First-principles data

With DFT-HSE06, we obtain for gallium substituting for bismuth in alpha-bismuth(III) selenide a Ga–Se nearest-neighbour bond length for charge 0 of 2.45 Å and an off-center displacement of Ga (charge state 0) of 0.55 Å.